Calculated properties

compound	symmetry	system	functional	remark	result
NaBiHf2O6	R3, rhombohedral	-	HSE06 hybrid DFT	-	calculated least direct gap 4.47 eV; calculated band gap with spin-orbit coupling 4.06 eV
ZrSn2S6	P-31m, trigonal	-	r²SCAN+rVV10	-	formation energy -0.9 eV/atom
Ca2HfO4	Pbca	-	HSE06 hybrid DFT	-	formation energy -3.3 eV/atom
Cs3Al3Sb4	P21/c	-	r2SCAN meta-GGA	-	calculated band gap 1.3 eV
MgPtGe (11-21) surface	P-62m, hexagonal	-	DFT (PBEsol)	-	surface energy 1.1 J/m2
YMg5	P21/m	(10-1) surface	r2SCAN meta-GGA	-	work function 3.5 eV
YAu4	I4/m, tetragonal	-	r2SCAN meta-GGA	-	net magnetic moment 0.0 μB/atom
Ca2PbSnSi2O10	P21/m, monoclinic	-	r2SCAN meta-GGA	-	net magnetic moment 0.0 μB/atom
LiZn2PSe	R3m, rhombohedral	start: r²SCAN	G₀W₀@r²SCAN	-	least direct gap by G0W0 from r2SCAN 2.38 eV; excess of the least direct gap over the band gap by G0W0 from r2SCAN 0.00 eV
ordered Sc2Te0.5S2.5	C2, monoclinic	-	r2SCAN meta-GGA	-	formation energy -2.0 eV/atom
Ca2Bi2O7 (110) surface	Imma, orthorhombic	-	r2SCAN meta-GGA	-	surface energy 0.9 J/m2
AgInP2O7 (silver indium pyrophosphate)	P21/c, monoclinic	-	r2SCAN meta-GGA	-	formation energy -2.0 eV/atom
Cu2BeSiTe4	I-4, tetragonal	-	HSE06 hybrid DFT	-	formation energy -0.3 eV/atom
Zr3CCl8	Fmmm, orthorhombic	-	r2SCAN meta-GGA	-	net magnetic moment 0.0 μB/atom
Zn7Sn(SH)8Cl8	P1, triclinic	-	r2SCAN meta-GGA	-	formation energy -0.8 eV/atom
Ba8ScHf3Ta4O24	Pm-3m, cubic	-	r2SCAN meta-GGA	-	volume 14 Å³/atom
HfCoAs (112) surface	Pnma, orthorhombic	no spin	r2SCAN meta-GGA	-	surface energy 1.8 J/m2
SnGe4O9	C2, monoclinic	-	HSE06 hybrid DFT	-	calculated band gap 4.7 eV
Ba16LaCu7TaTe7O48	Cmmm, orthorhombic	-	r²SCAN+U	-	bulk modulus 121 GPa
Sc2ReSi2	P4/mbm, tetragonal	-	r2SCAN meta-GGA	-	bulk modulus 151 GPa
Na3Ba2Th3F18	Cm, monoclinic	-	r²SCAN+rVV10	-	calculated least direct gap 1.52 eV
RhPb (0001) surface	P6/mmm, hexagonal	-	r²SCAN+rVV10	-	work function 4.2 eV
Ca2BiO2(AsO4)	Cmc21, orthorhombic	-	r²SCAN+U, scaled to measurement	-	energy of Mn²⁺'s emission from r2SCAN+U 1.92 eV
Sr4YAlO6Cl2	Pmma, orthorhombic	-	HSE06 hybrid DFT	-	calculated band gap 5.3 eV
NaReN2	P-6m2, hexagonal	-	r2SCAN meta-GGA	-	formation energy -0.5 eV/atom
BiInTeO6	P312	(0001) surface	r²SCAN+rVV10	-	surface energy 0.8 J/m2
RaSc2Os (001) surface	P4/nmm, tetragonal	-	r2SCAN meta-GGA	-	surface energy 0.3 J/m2
MoN (molybdenum mononitride)	Cmce, orthorhombic	slab: large	r2SCAN meta-GGA	−2.63 eV and −1.83 eV on other faces	adsorption energy of CO by r2SCAN -1.95 eV
K2Sc3Zr6O6N6 (001) surface	Cm, monoclinic	-	the study of adsorption in HSE06+D4 (starting from r²SCAN's structures)	-	adsorption energy of H2O by HSE06+D4 -1.05 eV
NbV3O10	P-4m2, tetragonal	-	r²SCAN+rVV10	-	density 3.75 g/cm³; energy above competing phases 98 meV/atom; cohesive energy 6.10 eV/atom
Cs8Ga27As19	R3	-	r²SCAN+rVV10	-	volume 24 Å³/atom
GdMg7Hg24PTe31	R3m, rhombohedral	-	r²SCAN+rVV10	the magnetic order is undecided	largest atomic moment 7.01 μB; magnetisation 0.04 T; lead of parallel spins over the best other order 0.0 meV per magnetic atom